DFT results

According to r2SCAN meta-GGA, NaGd2RuO6 (space group P21/c) has a formation energy of -2.60 eV/atom.
According to r2SCAN+rVV10, C4H10N4O2 (space group C2/c) has a formation energy of -0.10 eV/atom.
According to r2SCAN meta-GGA, MgZn (space group Pm-3m) has a formation energy of -0.07 eV/atom. Experimentally, MgZn (phase not stated) has a formation enthalpy of -4 kcal/mol, or -0.0867 eV/atom (298 K).
According to r2SCAN meta-GGA, Sr11Ru4O24 (space group I41/a) has a formation energy of -2.26 eV/atom.
According to r2SCAN meta-GGA, La3ZnAl3Ge2 (space group P-62m) has a formation energy of -0.65 eV/atom.
According to r2SCAN meta-GGA, Fr2BaAm2O7 (space group I4/mmm) has a formation energy of -2.51 eV/atom.
According to r2SCAN meta-GGA, Y2CuAg (space group Amm2) has a formation energy of -0.24 eV/atom.
According to r2SCAN+rVV10, K2CdSbH (space group P2_1/m) has a formation energy of -0.44 eV/atom.